Computed values

Within r2SCAN, NiLu3C4 (space group Immm) is found to have a volume per atom of 12.5 A^3/atom.
Within r2SCAN, the (10-1) facet of RhGa2ScO6 (space group P-1) is found to have a VBM depth below vacuum of 6.08 eV.
Within full matrix elements in PBEsol, on HSE06's bands, AlTe (space group R-3m) (carriers: electrons) is found to have a full-matrix-element electron mobility of 100 cm2/V·s.
Within r2SCAN, Fe3CrSi2 (space group P-3m1) is found to have a largest atom-resolved magnetic moment of 2.00 μB, a magnetisation μ0M of 0.00 T and a magnetic energy difference ΔE = E_other − EFM (lowest-energy other order) of -46 meV per magnetic atom.